We ran HSE06 on GaAlGe in F-43m and found that its calculated band gap is 0.00 eV.